crystal & symmetry & theory & volume [Å³/atom] \\
\hline
ZrBi3N & P2/m & r²SCAN & 26 \\
rhombohedral Mo4Ti3C7 & #166 & r²SCAN & 10 \\
triclinic Hg3S2O7 & #1 & rev-vdW-DF2 & 18 \\
rhombohedral BiAlMgTe & #160 & r²SCAN+rVV10 & 33 \\